First-principles data

When Fe on Ga's site in β-Ga2O3 (C2/m) (octahedral Ga site, charge +1, 2 unpaired electrons) is calculated with PBEsol (remark: sensitive to a small gap between the defect's levels), the on-site IFC of Fe (softest axis) is 25.3 eV/Å², the intermediate principal value of the onsite force-constant tensor Φii of the iron atom is 28.0 eV/Å² and the on-site force constant of Fe along the stiffest direction is 31.2 eV/Å².